Task: estimate the DFT-r2SCAN result for tetragonal Ag$_2$MnSnTe$_4$ [No. 121].
Answer: bulk modulus 41 GPa

Task: estimate the DFT-r2SCAN result for Tm2Pd3In [P-3m1] (remark: 4f levels left out).
Answer: theoretical band gap 0.00 eV

Q: What does DFT-r2SCAN give for tetragonal Pd$_6$TaZn [No. 123]?
A: The volume is 14.9 Å³/atom.

Q: What does DFT-r2SCAN give for a neutral Mn vacancy in cubic Ga$_8$MnV [No. 221] (Mn-rich)?
A: The formation energy is 3.17 eV.

Task: estimate the DFT-HSE06 result for Mg4Ti5TaO16 [P1].
Answer: theoretical band gap 1.41 eV

Q: What does DFT-HSE06 give for triclinic AuHf$_8$Mg$_{15}$O$_{32}$ [No. 1]?
A: The theoretical band gap is 2.04 eV.

Task: estimate the DFT-r2SCAN result for an interstitial B atom in orthorhombic MgN$_3$Zr$_2$ [No. 62].
Answer: binding energy of one added B atom -4.01 eV, volume that one added B atom takes up 8.9 Å³ and change of the cell's net moment with one B atom added 0.00 μB

Task: estimate the the study of a defect (r2SCAN, against HSE06's band edges, with one trapped carrier's self-interaction removed) result for Sb on S's site in 15R-ZnS [R3m].
Answer: defect's formation energy in mid-gap, under the growth that favours it 1.64 eV

Task: estimate the RPBE result for tetragonal MnPt$_2$Ta (1 1 2) [No. 139].
Answer: adsorption energy of H by RPBE -0.45 eV

Q: What does DFT-r2SCAN give for orthorhombic IrNbZn [No. 62]?
A: The net magnetic moment is 0.00 μB/atom.

Task: estimate the r2SCAN+U result for tetragonal HgMg$_{24}$Ni$_3$O$_{32}$Zn$_4$ (0 0 1) [No. 139].
Answer: surface energy 0.96 J/m2

Q: What does DFT-r2SCAN give for interstitial He in MnCo10B3 [Fm-3m]?
A: The binding energy of one added He atom is -2.02 eV, the volume that one added He atom takes up is 2.1 Å³ and the change of the cell's net moment with one He atom added is -2.17 μB.

Task: estimate the r2SCAN+rVV10 result for monoclinic GeHgSe [No. 11].
Answer: net magnetic moment 0.00 μB/atom

Task: estimate the r2SCAN+U result for monoclinic Ge$_{12}$Ni$_7$O$_{32}$Zn [No. 8].
Answer: bulk modulus 169 GPa

Q: What does DFT-r2SCAN give for monoclinic O$_{12}$W$_2$Y$_5$ [No. 12]?
A: The volume is 13.2 Å³/atom.

Task: estimate the a learned potential, on slabs that it relaxed and DFT didn't result for Zn3Al2Se6 [C2].
Answer: mean surface energy of the equilibrium shape, from slabs that a learned potential relaxed and DFT didn't 0.69 J/m², share of the equilibrium shape on its main form of face, from slabs that a learned potential relaxed and DFT didn't 20 %, flatness of the equilibrium shape, from slabs that a learned potential relaxed and DFT didn't 1.28, elongation of the equilibrium shape, from slabs that a learned potential relaxed and DFT didn't 1.03 and sphericity of the equilibrium shape, from slabs that a learned potential relaxed and DFT didn't 0.937

Task: estimate the DFT-r2SCAN result for CaFeO3 [Pnma].
Answer: shear modulus 87 GPa and Young's modulus 221 GPa

Task: estimate the DFT-r2SCAN result for LiSr2Ge3 [Pnnm].
Answer: net magnetic moment 0.00 μB/atom

Q: What does DFT-HSE06 give for luzonite-type AlAs$_4$Ga$_3$?
A: The net magnetic moment is 0.00 μB/atom.

Task: estimate the the study of a defect (r2SCAN+rVV10, against HSE06's band edges, with one trapped carrier's self-interaction removed) result for substitutional K on the Cd site in tetragonal Cd$_2$MgSe$_4$Zn [No. 82].
Answer: defect's formation energy in mid-gap, under the growth that favours it 1.54 eV

Q: What does an optimally tuned hybrid (PBE-based, with a spin-orbit correction) give for monoclinic CsSbSe$_2$ [No. 14]?
A: The theoretical excess of the least direct gap over the band gap, by the optimally tuned hybrid is 0.26 eV.

Task: estimate the r2SCAN+rVV10 result for orthorhombic TcU$_2$ (1 3 1) [No. 65].
Answer: work function 3.66 eV

Q: What does G0W0 from r2SCAN (with r2SCAN's spin-orbit coupling added) give for orthorhombic BeCdSe$_2$ [No. 33]?
A: The theoretical least direct gap by G0W0 with spin-orbit coupling is 3.19 eV and the theoretical excess of the least direct gap over the band gap by G0W0 with spin-orbit coupling is 0.00 eV.

Task: estimate the r2SCAN+rVV10 result for Ag8Hg7MoSb8Se16 [P1].
Answer: volume 26.5 Å³/atom